First-principles data

H-terminated Si(001)-(2×1) under −1.5% in-plane strain, neutral P atom on Si's site, 2.29 nm² cell | HSE06-D3(BJ)//r²SCAN+rVV10 (remark: r2SCAN+rVV10 missed its lab check; its electronic state is in doubt) | energy change on moving the atom from the ninth layer to the top layer 0.24 eV | second-layer (first subsurface layer) segregation energy, referenced to the ninth layer, negative if favourable 0.00 eV | energy of the atom in the third layer between the dimer rows relative to the ninth layer 0.29 eV | E_seg, 9th → 3rd layer, under a dimer row (negative if favorable) -0.12 eV | ΔE_seg (L9 → L4, trough site between dimer rows), <0 favourable 0.18 eV | energy change on moving the atom from the ninth to the fourth layer, beneath a dimer row -0.09 eV
Cl/Si(001)-(2×1), neutral Te atom on Si's site, 2.36 nm² cell | rev-vdW-DF2//r²SCAN+rVV10 (remark: r2SCAN+rVV10 missed its lab check; includes a rearrangement of the surface) | energy change on moving the atom from the ninth layer to the top layer -1.27 eV | E_seg, 9th → 3rd layer, under a dimer row (negative if favorable) -0.23 eV
H/Si(001)-(2×1), neutral As atom on Si's site, 2.36 nm² cell | rev-vdW-DF2//r²SCAN+rVV10 (remark: r2SCAN+rVV10 missed its lab check) | energy change on moving the atom from the ninth layer to the top layer 0.38 eV | second-layer (first subsurface layer) segregation energy, referenced to the ninth layer, negative if favourable 0.01 eV | energy of the atom in the third layer between the dimer rows relative to the ninth layer 0.11 eV | E_seg, 9th → 3rd layer, under a dimer row (negative if favorable) -0.01 eV | ΔE_seg (L9 → L4, trough site between dimer rows), <0 favourable 0.07 eV | energy change on moving the atom from the ninth to the fourth layer, beneath a dimer row 0.01 eV
clean strained-Si (001) surface (2×1, −1.5% in-plane strain), neutral Ga atom on Si's site, 2.29 nm² cell | r²SCAN+rVV10 (remark: this method missed its lab check; may include the trapping of the dopant's carrier) | energy change on moving the atom from the ninth layer to the top layer -1.16 eV | second-layer (first subsurface layer) segregation energy, referenced to the ninth layer, negative if favourable -0.51 eV | energy of the atom in the third layer between the dimer rows relative to the ninth layer -0.34 eV | E_seg, 9th → 3rd layer, under a dimer row (negative if favorable) -0.59 eV | segregation energy from layer 9 to layer 6, negative if favorable -0.03 eV